[HSE06] Sr7AgTi6Ir2O24 in #1: heat of formation = -2.70 eV/atom
[r2SCAN] MgPt5 in #65, (010) face: work function Φ = 5.50 eV